Calculated properties

According to PBEsol on r2SCAN geometries, an extra Bi atom in amorphous SiO2 (charge +2, Fermi level at mid-gap, mean over cells' lowest sites) (remark: not checked against measurements; a learned potential made the glass) has a solution energy (against bulk Bi) of 4.18 eV and a solution energy (against a free Bi atom) of 1.28 eV.
According to DD-PBE0 on r2SCAN geometries, Sb_i in amorphous SiO2 (defect charge 0, energetically preferred site of each cell, arithmetic mean over cells) (remark: not checked against measurements; a learned potential made the glass) has a solution energy (against a free Sb atom) of 0.29 eV.
According to optB86b-vdW on r2SCAN geometries, a Ta dopant on a Si site in TiSi2 (Fddd) (rich limits from the elemental reference phases or the onset of spontaneous vacancy formation, neglecting secondary compound phases) (remark: not checked against measurements) has a solution energy (Ti-rich, Ta from bulk Ta) of 0.70 eV and a solution energy (Si-rich, Ta from bulk Ta) of 1.52 eV.
At the r2SCAN+rVV10 on r2SCAN geometries level, an extra La atom in amorphous sp²-bonded BN (charge state +1, E_F at midgap, averaged over the lowest-energy site of each cell) (remark: not checked against measurements; the glass is a bond-switching model; the glass settled further in some cells) shows a solution energy (against bulk La) of -3.45 eV and a solution energy (against a free La atom) of -7.66 eV.
According to r²SCAN, a W dopant on an Al site in AlTiN2 (I41/amd) (atomically ordered alloy) (remark: not checked against measurements) has a solution energy (against bulk W and bulk Al) of 1.74 eV.
At the optB86b-vdW on r2SCAN geometries level, an Al dopant on a Ta site in Ta4N5 (I4/m) (rich limits from the elemental reference phases or the onset of spontaneous vacancy formation, neglecting secondary compound phases) (remark: not checked against measurements) shows a solution energy (Ta-rich, Al from bulk Al) of 0.54 eV and a solution energy (N-rich, Al from bulk Al) of -2.01 eV.
According to DD-PBE0 on r2SCAN geometries, an extra Cu atom in amorphous Hf2Si2O5N2 (charge +1, Fermi level at mid-gap, mean over cells' lowest sites) (remark: not checked against measurements; a learned potential made the glass) has a solution energy (against a free Cu atom) of -2.28 eV.
At the r²SCAN level, an interstitial F atom in TaN (P-6m2) (F absorbed from F2 gas into its preferred site, coordinated to 3 Ta and 6 N) (remark: not checked against measurements) shows a solution energy (without zero-point energy) of 0.87 eV and a solution energy (with zero-point energy) of 0.95 eV.
According to RPBE on rescaled r2SCAN geometries, the S–vacancy complex in Pd (Fm-3m) (S coordination: 8 Pd, incl. E_f(vacancy), S source: H2S, H2 released) (remark: not checked against measurements; run without spin, though r2SCAN would give the crystal moments) has a solution energy (without zero-point energy) of 0.51 eV and a solution energy (with zero-point energy from r2SCAN) of 0.41 eV.
According to PBEsol on r2SCAN geometries, an extra Mo atom in amorphous SiOCN with 11% H (charge 0, mean over cells' lowest sites) (remark: not checked against measurements; the glass is a bond-switching model) has a solution energy (against bulk Mo) of 4.61 eV and a solution energy (against a free Mo atom) of -2.51 eV.
According to rev-vdW-DF2 on r2SCAN+rVV10 geometries, one H2 molecule in amorphous Al3O3N (at one cell's lowest site, centred 2.54 Å from the nearest atom of the undisturbed glass, closest contact H to O 2.24 Å) (remark: not checked against measurements; a learned potential made the glass; for the intact gas, which may also react with the glass) has a solution energy (from the free gas, negative if bound) of 0.11 eV.
At the optB86b-vdW on r2SCAN geometries level, a substitutional Fe impurity in Ir (Fm-3m) (remark: not checked against measurements) shows a solution energy (against bulk Fe) of -0.33 eV.
According to PBEsol on r2SCAN geometries, Ru_i in amorphous Ta39Al14N47 (inserted into the largest voids, then relaxed, average over sites) (remark: not checked against measurements; a learned potential made the glass) has a solution energy (against bulk Ru) of 1.41 eV.
At the PBEsol on rescaled r2SCAN geometries level, one Cl atom captured by the Al monovacancy in AlRh (Pm-3m) (Cl coordinated by 8 Rh and 6 Al, vacancy formation energy included, Cl from HCl releasing H2, removed Al referenced to elemental Al) (remark: not checked against measurements) shows a solution energy (without zero-point energy) of 5.24 eV and a solution energy (with zero-point energy from r2SCAN) of 5.22 eV.
According to RPBE on rescaled r2SCAN geometries, interstitial C in Cu (Fm-3m) (most stable site, C next to 6 Cu, C taken from diamond) (remark: the same calculation in r2SCAN missed its lab check on heats of solution) has a solution energy (without zero-point energy) of 2.54 eV.
At the PBEsol on r2SCAN geometries level, an extra Li atom in amorphous SiO2 of low density (charge +1, Fermi level at mid-gap, mean over cells' lowest sites) (remark: not checked against measurements; the glass is a bond-switching model) shows a solution energy (against bulk Li) of -1.61 eV and a solution energy (against a free Li atom) of -3.29 eV.